DFT results

When SnMn2Rb3Cl9 (space group P-3m1) is calculated with hybrid DFT (HSE06), the computed band gap is 3.71 eV.
When C4H7NO2S (space group P212121) is calculated with r2SCAN+rVV10, the electron mass (along c) is 4.9 m_e, the electron mass (along b) is 5.5 m_e and the electron mass (along a) is 7.7 m_e.
When Ir2RuZr3 (space group Cmmm) is calculated with DFT (r2SCAN), the colour CIELAB (L*) is 77, the colour CIELAB (a*) is 2, the colour CIELAB (b*) is 3 and the colour CIELAB (C*) is 4.
When Ti3Ru4Ga (space group Pmmm) is calculated with DFT (r2SCAN), the elastic constant (C44) is 133 GPa, the elastic constant (C55) is 100 GPa and the elastic constant (C66) is 96.4 GPa.
When Rb3La2NdTe6 (space group C2/m) is calculated with r2SCAN+rVV10, the volume is 39.9 Å³/atom.
We ran DFT (r2SCAN) on ruthenium-99 Mössbauer spectra of Ga4Ru2Sc3 (space group C2/m) and found that its isomer shift against Ru metal (Ru) is -0.34 mm/s, its quadrupole coupling (Ru) is 0.75 mm/s, its field gradient Vzz (Ru) is 9.72 ×10²¹ V/m² and its field gradient's asymmetry (Ru) is 0.46.
We ran DFT (r2SCAN) on AuPt4Ca2Ge3 (space group P-4m2) and found that its unscreened plasma energy of free electrons is 4.50 eV, its least unscreened plasma energy over polarisations is 3.56 eV, its lowest plasmon is 14.19 eV, its plasmonic quality −ε1/ε2 at 633 nm is 0.53, its sunlight absorbed by an opaque piece is 38 % and its daylight through a 10 nm film is 37 %.
We ran r2SCAN+rVV10 on Li2TlBiCl6 (space group R-3) and found that its computed least direct gap with spin-orbit coupling is 2.63 eV.